At the r²SCAN level, Ba3HfTi2O9 (Cmm2) shows a mean electron mass of 0.72 electron masses. At the LDA level, ZrTiO4 (Pc) (remark: doubtful) shows a mean electron mass of 1.76 electron masses. At the PBEsol level, ScGaAlN3 (I4mm) (on the lattice of ScInAlN3) (remark: doubtful) shows a mean electron mass of 0.29 electron masses. According to GFN1-xTB (tight binding), a sheet of B2PN (+0.8% uniaxial strain along a shortest lattice vector) has a mean electron mass of 0.56 electron masses. According to PBE, rhombohedral lanthanum gallium oxide (R-3c) (+1.5% [0001] uniaxial strain) has a mean electron mass of 0.46 electron masses. According to PBE, Y3Sc2In3N8 (Pm) (-1.5% [010] uniaxial strain) has a mean electron mass of 0.25 electron masses. According to rev-vdW-DF2, MgPb3O4 (P4mm) has a mean electron mass of 0.46 electron masses. According to PBEsol, InScO3 (P3m1) (+2.4% biaxial strain in the (11-20) plane) has a mean electron mass of 0.33 electron masses.